According to transition-state theory on r2SCAN+rVV10, the reaction Hf(MeCp)2Me(OMe) → C14H19HfO* + H* (by C-H scission; Hf(MeCp)2Me(OMe) = methoxo(methyl)bis(methylcyclopentadienyl)hafnium) at a full inhibitor layer of butylphosphonic acid (bound by BuPO3H2 → PC4H10O3* + ½ H2; 5.7 per nm²) on bare (0001) face of ruthenium (1.57 nm² cell, gas at 10 Pa) (remark: not checked against measurements; a surface atom is drawn up, over an unknown barrier; from a constrained structure, not a true saddle; the reference layer relaxed to a lower form; with estimated vibrations) has a base-10 logarithm of the Arrhenius A factor for reaction from the adsorbed precursor state in s⁻¹ at 250 °C of 10.5 and a log k (base 10, k in s⁻¹) for the surface reaction from the adsorbed state at 250 °C of -64.7.

At the DD-PBE0 on HSE06 geometries level, a nitrogen substitutional on oxygen adjacent to a missing zinc atom in zinc oxide (charge -2, spin 1/2, about Cs symmetry, nucleus: Zn with 1 N at 1.90 Å and 3 O at 1.98 to 2.03 Å, 1.9 Å from the atom with the most spin, mean of 2 alike) (remark: the isotropic part lacks core polarization) shows an isotropic part of the zinc-67 hyperfine coupling of -29.8 MHz and an axial component (A∥ − A_iso)/2 of the ⁶⁷Zn hyperfine tensor of -2.36 MHz.